[r²SCAN] Mg impurity at the (11-23) symmetric tilt boundary with [1-100] tilt axis in hexagonal close-packed Ru, 1 solute atom per 0.83 nm² (remark: this method missed its lab check): lowest segregation energy, referenced to a substitutional site in bulk Ru (negative values favour segregation) = -1.29 eV